r²SCAN+rVV10 gives LiAlS3O6Cl4 (Pnma) a valence-band separation E_v1 − E_v2 of 0.00 eV.
r²SCAN+rVV10 predicts that VN3S2Br2 (P-1) has a valence-band separation E_v1 − E_v2 of 0.22 eV.
r²SCAN+rVV10 predicts that KLiMgCl4 (P21/m) has a valence-band separation E_v1 − E_v2 of 0.11 eV.
r²SCAN+rVV10 gives brannerite-type magnesium metavanadate a valence-band separation E_v1 − E_v2 of 0.01 eV.
r²SCAN predicts that HoPtSb (F-43m) has a valence-band separation E_v1 − E_v2 of 0.00 eV.
r²SCAN+rVV10 gives CaMgSn2Se4 (P2/m) a valence-band separation E_v1 − E_v2 of 1.26 eV.
r²SCAN predicts that BaY2Si2S8 (Cc) has a valence-band separation E_v1 − E_v2 of 0.00 eV.
r²SCAN+rVV10 gives (H3O)SO3Cl (Pnma) a valence-band separation E_v1 − E_v2 of 0.00 eV.